First-principles data

* Ge$_{4}$NiPd$_{2}$Pt (space group Pm): r²SCAN volume 16 Å³ per atom
* triclinic ordered Rb0.5Li0.5HBrCl (space group P1, No. 1): HSE volume 27 Å³ per atom
* Ba2TiSnO6 (space group P4/mmm): GGA-PBEsol volume 13 Å³ per atom
* Hf$_{2}$NPd (space group Cmcm), +2% [100] uniaxial strain: MACE-MPA-0 (machine-learned potential) volume 15 Å³ per atom